Calculated properties

Calculations on the NV⁻ defect in diamond containing 3.5% carbon-13 and strained by (−2, 0, 0)% with r2SCAN hyperfine tensors in a cluster-correlation expansion yield a Ramsey time T2* of 0.338 µs and a Hahn-echo time T2 of 0.281 ms.